[scalar-relativistic ωB97M-V] free pair of neutral titanium and chromium atoms, lowest electronic state found, classical scattering by the repulsive part of the potential, by centre-of-mass energy (remark: not checked against measurements): momentum-transport cross section for collisions at 100 eV = 2.83 Å², momentum-transport cross section for collisions at 300 eV = 1.78 Å², momentum-transport cross section for collisions at 1000 eV = 0.979 Å², momentum-transport cross section for collisions at 3000 eV = 0.477 Å²
[scalar-relativistic Hartree-Fock] free pair of neutral helium and cobalt atoms, lowest electronic state found, classical scattering by the repulsive part of the potential, by centre-of-mass energy (remark: not checked against measurements): momentum-transport cross section for collisions at 100 eV = 1.16 Å², momentum-transport cross section for collisions at 300 eV = 0.553 Å², momentum-transport cross section for collisions at 1000 eV = 0.222 Å², momentum-transport cross section for collisions at 3000 eV = 0.0778 Å²
[scalar-relativistic r²SCAN] free pair of neutral aluminum and yttrium atoms, lowest electronic state found, classical scattering by the repulsive part of the potential, by centre-of-mass energy (remark: not checked against measurements): momentum-transport cross section for collisions at 100 eV = 3.89 Å², momentum-transport cross section for collisions at 300 eV = 2.16 Å², momentum-transport cross section for collisions at 1000 eV = 1.03 Å², momentum-transport cross section for collisions at 3000 eV = 0.481 Å²
[scalar-relativistic r²SCAN] an isolated pair of neutral Ga and Sb atoms, lowest electronic state found, classical scattering by the repulsive part of the potential, by centre-of-mass energy (remark: not checked against measurements): momentum-transport cross section for collisions at 100 eV = 4.46 Å², momentum-transport cross section for collisions at 300 eV = 2.88 Å², momentum-transport cross section for collisions at 1000 eV = 1.62 Å², momentum-transport cross section for collisions at 3000 eV = 0.849 Å²
[scalar-relativistic LDA] free pair of neutral selenium and tungsten atoms, lowest electronic state found, classical scattering by the repulsive part of the potential, by centre-of-mass energy (remark: not checked against measurements): momentum-transport cross section for collisions at 100 eV = 4.72 Å², momentum-transport cross section for collisions at 300 eV = 3.04 Å², momentum-transport cross section for collisions at 1000 eV = 1.72 Å², momentum-transport cross section for collisions at 3000 eV = 0.965 Å²
[scalar-relativistic PBE0] free pair of neutral zirconium and rhodium atoms, lowest electronic state found, classical scattering by the repulsive part of the potential, by centre-of-mass energy (remark: not checked against measurements): momentum-transport cross section for collisions at 100 eV = 4.41 Å², momentum-transport cross section for collisions at 300 eV = 2.98 Å², momentum-transport cross section for collisions at 1000 eV = 1.75 Å², momentum-transport cross section for collisions at 3000 eV = 0.928 Å²
[scalar-relativistic CCSD(T)] free pair of neutral rhodium and barium atoms, lowest electronic state found, classical scattering by the repulsive part of the potential, by centre-of-mass energy (remark: not checked against measurements; less sure, as one determinant describes the pair poorly): momentum-transport cross section for collisions at 100 eV = 5.17 Å², momentum-transport cross section for collisions at 300 eV = 3.49 Å², momentum-transport cross section for collisions at 1000 eV = 2.02 Å²
[scalar-relativistic MP2] free pair of neutral antimony and lanthanum atoms, lowest electronic state found, classical scattering by the repulsive part of the potential, by centre-of-mass energy (remark: not checked against measurements): momentum-transport cross section for collisions at 100 eV = 6.30 Å², momentum-transport cross section for collisions at 300 eV = 3.89 Å²
[scalar-relativistic ωB97M-V] free pair of neutral helium and mercury atoms, lowest electronic state found, classical scattering by the repulsive part of the potential, by centre-of-mass energy (remark: not checked against measurements): momentum-transport cross section for collisions at 100 eV = 1.86 Å², momentum-transport cross section for collisions at 300 eV = 0.960 Å², momentum-transport cross section for collisions at 1000 eV = 0.416 Å², momentum-transport cross section for collisions at 3000 eV = 0.166 Å²
[scalar-relativistic LDA] free pair of neutral vanadium and tellurium atoms, lowest electronic state found, classical scattering by the repulsive part of the potential, by centre-of-mass energy (remark: not checked against measurements): momentum-transport cross section for collisions at 100 eV = 4.60 Å², momentum-transport cross section for collisions at 300 eV = 2.84 Å², momentum-transport cross section for collisions at 1000 eV = 1.46 Å², momentum-transport cross section for collisions at 3000 eV = 0.759 Å²
[scalar-relativistic PBE0] free pair of neutral rubidium and palladium atoms, lowest electronic state found, classical scattering by the repulsive part of the potential, by centre-of-mass energy (remark: not checked against measurements): momentum-transport cross section for collisions at 100 eV = 4.64 Å², momentum-transport cross section for collisions at 300 eV = 3.02 Å², momentum-transport cross section for collisions at 1000 eV = 1.72 Å², momentum-transport cross section for collisions at 3000 eV = 0.897 Å²
[scalar-relativistic r²SCAN] free pair of neutral zinc and yttrium atoms, lowest electronic state found, classical scattering by the repulsive part of the potential, by centre-of-mass energy (remark: not checked against measurements): momentum-transport cross section for collisions at 100 eV = 4.09 Å², momentum-transport cross section for collisions at 300 eV = 2.50 Å², momentum-transport cross section for collisions at 1000 eV = 1.39 Å², momentum-transport cross section for collisions at 3000 eV = 0.739 Å²
[scalar-relativistic ωB97M-V] free pair of neutral gallium and barium atoms, lowest electronic state found, classical scattering by the repulsive part of the potential, by centre-of-mass energy (remark: not checked against measurements): momentum-transport cross section for collisions at 100 eV = 4.95 Å², momentum-transport cross section for collisions at 300 eV = 3.02 Å², momentum-transport cross section for collisions at 1000 eV = 1.68 Å², momentum-transport cross section for collisions at 3000 eV = 0.881 Å²
[scalar-relativistic r²SCAN] an isolated pair of neutral He and Zn atoms, lowest electronic state found, classical scattering by the repulsive part of the potential, by centre-of-mass energy (remark: not checked against measurements): momentum-transport cross section for collisions at 100 eV = 1.25 Å², momentum-transport cross section for collisions at 300 eV = 0.585 Å², momentum-transport cross section for collisions at 1000 eV = 0.229 Å², momentum-transport cross section for collisions at 3000 eV = 0.0831 Å²
[scalar-relativistic ωB97M-V] free pair of neutral krypton and cadmium atoms, lowest electronic state found, classical scattering by the repulsive part of the potential, by centre-of-mass energy (remark: not checked against measurements): momentum-transport cross section for collisions at 100 eV = 4.94 Å², momentum-transport cross section for collisions at 300 eV = 3.10 Å², momentum-transport cross section for collisions at 1000 eV = 1.74 Å², momentum-transport cross section for collisions at 3000 eV = 0.907 Å²
[scalar-relativistic MP2] an isolated pair of neutral Ar and Cd atoms, lowest electronic state found, classical scattering by the repulsive part of the potential, by centre-of-mass energy (remark: not checked against measurements): momentum-transport cross section for collisions at 100 eV = 4.24 Å², momentum-transport cross section for collisions at 300 eV = 2.52 Å², momentum-transport cross section for collisions at 1000 eV = 1.34 Å²
[scalar-relativistic MP2] an isolated pair of neutral H and Na atoms, lowest electronic state found, classical scattering by the repulsive part of the potential, by centre-of-mass energy (remark: not checked against measurements): momentum-transport cross section for collisions at 100 eV = 0.466 Å², momentum-transport cross section for collisions at 300 eV = 0.184 Å², momentum-transport cross section for collisions at 1000 eV = 0.0525 Å²
[scalar-relativistic Hartree-Fock] an isolated pair of neutral Na and Sr atoms, lowest electronic state found, classical scattering by the repulsive part of the potential, by centre-of-mass energy (remark: not checked against measurements): momentum-transport cross section for collisions at 100 eV = 3.55 Å², momentum-transport cross section for collisions at 300 eV = 1.91 Å², momentum-transport cross section for collisions at 1000 eV = 0.940 Å², momentum-transport cross section for collisions at 3000 eV = 0.424 Å²
[scalar-relativistic CCSD(T)] free pair of neutral indium and xenon atoms, lowest electronic state found, classical scattering by the repulsive part of the potential, by centre-of-mass energy (remark: not checked against measurements): momentum-transport cross section for collisions at 100 eV = 5.91 Å², momentum-transport cross section for collisions at 300 eV = 3.74 Å²
[scalar-relativistic MP2] free pair of neutral silver and tantalum atoms, lowest electronic state found, classical scattering by the repulsive part of the potential, by centre-of-mass energy (remark: not checked against measurements): momentum-transport cross section for collisions at 100 eV = 5.01 Å², momentum-transport cross section for collisions at 300 eV = 3.32 Å², momentum-transport cross section for collisions at 1000 eV = 1.97 Å², momentum-transport cross section for collisions at 3000 eV = 1.12 Å²
[scalar-relativistic r²SCAN] free pair of neutral nickel and lead atoms, lowest electronic state found, classical scattering by the repulsive part of the potential, by centre-of-mass energy (remark: not checked against measurements): momentum-transport cross section for collisions at 100 eV = 4.69 Å², momentum-transport cross section for collisions at 300 eV = 3.03 Å², momentum-transport cross section for collisions at 1000 eV = 1.70 Å², momentum-transport cross section for collisions at 3000 eV = 0.944 Å²
[scalar-relativistic PBE0] free pair of neutral neon and niobium atoms, lowest electronic state found, classical scattering by the repulsive part of the potential, by centre-of-mass energy (remark: not checked against measurements): momentum-transport cross section for collisions at 100 eV = 3.09 Å², momentum-transport cross section for collisions at 300 eV = 1.77 Å², momentum-transport cross section for collisions at 1000 eV = 0.899 Å², momentum-transport cross section for collisions at 3000 eV = 0.413 Å²
[scalar-relativistic PBE0] free pair of neutral carbon and rubidium atoms, lowest electronic state found, classical scattering by the repulsive part of the potential, by centre-of-mass energy (remark: not checked against measurements): momentum-transport cross section for collisions at 100 eV = 2.58 Å², momentum-transport cross section for collisions at 300 eV = 1.45 Å², momentum-transport cross section for collisions at 1000 eV = 0.645 Å², momentum-transport cross section for collisions at 3000 eV = 0.274 Å²
[scalar-relativistic r²SCAN] free pair of neutral copper and ruthenium atoms, lowest electronic state found, classical scattering by the repulsive part of the potential, by centre-of-mass energy (remark: not checked against measurements): momentum-transport cross section for collisions at 100 eV = 3.91 Å², momentum-transport cross section for collisions at 300 eV = 2.49 Å², momentum-transport cross section for collisions at 1000 eV = 1.40 Å², momentum-transport cross section for collisions at 3000 eV = 0.765 Å²
[scalar-relativistic CCSD(T)] free pair of neutral phosphorus and cobalt atoms, lowest electronic state found, classical scattering by the repulsive part of the potential, by centre-of-mass energy (remark: not checked against measurements; less sure, as one determinant describes the pair poorly): momentum-transport cross section for collisions at 100 eV = 2.84 Å², momentum-transport cross section for collisions at 300 eV = 1.75 Å², momentum-transport cross section for collisions at 1000 eV = 0.883 Å², momentum-transport cross section for collisions at 3000 eV = 0.410 Å²
[scalar-relativistic PBE0] free pair of neutral boron and sodium atoms, lowest electronic state found, classical scattering by the repulsive part of the potential, by centre-of-mass energy (remark: not checked against measurements): momentum-transport cross section for collisions at 100 eV = 1.43 Å², momentum-transport cross section for collisions at 300 eV = 0.720 Å², momentum-transport cross section for collisions at 1000 eV = 0.272 Å², momentum-transport cross section for collisions at 3000 eV = 0.0877 Å²
[scalar-relativistic ωB97M-V] free pair of neutral tungsten and mercury atoms, lowest electronic state found, classical scattering by the repulsive part of the potential, by centre-of-mass energy (remark: not checked against measurements): momentum-transport cross section for collisions at 100 eV = 5.75 Å², momentum-transport cross section for collisions at 300 eV = 3.77 Å², momentum-transport cross section for collisions at 1000 eV = 2.25 Å², momentum-transport cross section for collisions at 3000 eV = 1.32 Å²
[scalar-relativistic MP2] free pair of neutral nitrogen and copper atoms, lowest electronic state found, classical scattering by the repulsive part of the potential, by centre-of-mass energy (remark: not checked against measurements): momentum-transport cross section for collisions at 100 eV = 2.02 Å², momentum-transport cross section for collisions at 300 eV = 1.15 Å², momentum-transport cross section for collisions at 1000 eV = 0.568 Å², momentum-transport cross section for collisions at 3000 eV = 0.243 Å²
[scalar-relativistic LDA] free pair of neutral beryllium and sulfur atoms, lowest electronic state found, classical scattering by the repulsive part of the potential, by centre-of-mass energy (remark: not checked against measurements): momentum-transport cross section for collisions at 100 eV = 1.64 Å², momentum-transport cross section for collisions at 300 eV = 0.784 Å², momentum-transport cross section for collisions at 1000 eV = 0.310 Å², momentum-transport cross section for collisions at 3000 eV = 0.103 Å²
[scalar-relativistic r²SCAN] free pair of neutral phosphorus and barium atoms, lowest electronic state found, classical scattering by the repulsive part of the potential, by centre-of-mass energy (remark: not checked against measurements): momentum-transport cross section for collisions at 100 eV = 4.71 Å², momentum-transport cross section for collisions at 300 eV = 2.74 Å², momentum-transport cross section for collisions at 1000 eV = 1.33 Å², momentum-transport cross section for collisions at 3000 eV = 0.634 Å²
[scalar-relativistic CCSD(T)] isolated system of two neutral platinum atoms, lowest electronic state found, classical scattering by the repulsive part of the potential, by centre-of-mass energy (remark: not checked against measurements): momentum-transport cross section for collisions at 100 eV = 5.58 Å², momentum-transport cross section for collisions at 300 eV = 3.77 Å²
[scalar-relativistic r²SCAN] free pair of neutral hydrogen and helium atoms, lowest electronic state found, classical scattering by the repulsive part of the potential, by centre-of-mass energy (remark: not checked against measurements): momentum-transport cross section for collisions at 100 eV = 0.119 Å², momentum-transport cross section for collisions at 300 eV = 0.0329 Å²